crystal; symmetry; system; theory; remark; result
(001)-oriented α-cristobalite-like carbon dioxide surface; -; film 4.2 angstroms in thickness; DFT (PBEsol); -; VBM depth below vacuum 9.18 eV
Sn₂GeSi; P4̄m2, no. 115; Sb_Ge defect, 12.5% Sb doping; DFT (r2SCAN); -; "cell length a 4.317 Å; lattice constant c 6.130 Å; mean dopant-site bond length (CN = 4) 2.852 Å; change in cell volume per atom 2.266 %"
CdSe; -; (110) film, about 9 Å thick, with Te for the outermost Se; DFT (PBE); -; VBM depth below vacuum 5.24 eV
chalcopyrite BeGeAs₂; -; -; GW (G₀W₀@PBE); -; calculated band-gap energy 1.15 eV
SbBN2; R3m; (11-20) surface, 5.8 Å film; PBE+D3; doubtful: it includes the strain energy of another functional's geometry; surface energy -1.56 J m⁻²
HfZrSe₂Te₂; P2/m, no. 10; S_Te defect, substitution level 1/8; r²SCAN+D3(BJ); -; average DOS within approximately ±0.4 eV of the Fermi level 0.117 states/eV per atom
Si2N2O; Cmc21; (010) surface, 11.0 Å film; HSEsol; -; calculated band-gap energy 4.56 eV
MnP-type NiSi; Pnma; (001) surface, 11.2 Å film; WC; -; average DOS within approximately ±0.2 eV of the Fermi level 0.401 states/eV per atom
WTi₃Se₅Te₃; P3m1, no. 156; -; rVV10; -; "cell length a 3.564 Å; lattice constant c 26.55 Å; crystal density 6.284 g cm⁻³; mean distance to the closest neighbouring atom 2.667 Å; mean bond length at the Te site for 3-fold coordination 2.781 Å"
BiInSe3; C2/m; sheet, 1 layer; PBE+D3(BJ); -; ΔE_f -0.38 eV atom⁻¹
VNbO₄; P2₁/c, no. 14; neutral Vac_Nb defect, 36-atom cell, μ_i = μ_i(pure element); WC; doubtful: it includes the strain energy of another functional's geometry; E_f 4.45 eV
Ru₂CoNi; Pmmm, no. 47; -; DFT (PBEsol); -; lowest ω_opt(Γ) (< 0 if imaginary) 137.0 cm⁻¹
defect chalcopyrite mercury gallium selenide; -; Ti_Ga defect (site 1 of 2), 10% Ti doping; DFT (PBE); -; "M_tot per cell 0.926 Bohr magnetons; largest single-site spin moment (m_max) 0.603 Bohr magnetons"
(112̄0)-oriented cadmium tin arsenide surface; R3̄m, no. 166; film 6.0 angstroms in thickness; DFT (PBEsol); -; average DOS within approximately ±0.2 eV of the Fermi level 0.787 states/eV per atom
InGaSSe; P3m1, no. 156; -; PBE+D3; -; ΔE_f -0.60 eV atom⁻¹
GaAl2N3; P-3m1; neutral N vacancy (next to 3 Al and 3 Ga), 24-atom cell; MS2; doubtful; "M_tot per cell 0.120 Bohr magnetons; largest single-site spin moment (m_max) 0.010 Bohr magnetons"
orthorhombic tungsten telluride; -; 2D sheet, number of layers: 1; rev-vdW-DF2; -; average DOS within approximately ±0.2 eV of the Fermi level 0.172 states/eV per atom
(010)-oriented indium monoselenide surface; Pnnm, no. 58; film 22.1 angstroms in thickness; PET-OMat-S (machine-learned potential); -; surface energy 0.54 J m⁻²
tetragonal YOCl; P4/nmm; -; PBE0@PBE; -; calculated minimum direct energy gap 7.459 eV
(110)-oriented fcc cesium surface; -; film 10.7 angstroms in thickness; PBE+D3(BJ); doubtful: it includes the strain energy of another functional's geometry; surface energy 0.09 J m⁻²
LaTh₃Zn₂; Fmm2, no. 42; neutral V_La defect, 24-atom cell, μ_i = μ_i(pure element); r²SCAN+D3(BJ); -; E_f 2.63 eV
ZrTiW₁₂; Cmmm, no. 65; -; DFT (PBEsol); -; "average DOS within approximately ±0.4 eV of the Fermi level 0.579 states/eV per atom; formation energy referenced to the Fmmm phases of TiW₆ and ZrW₆ 1.346 meV/atom"
TaVN; P4/nmm, no. 129; -; DFT (PBE); -; ΔE_f -0.85 eV atom⁻¹
Fe2B; I4/mcm; (101) surface, 7.9 Å film; DFT-LDA; -; surface energy 3.54 J m⁻²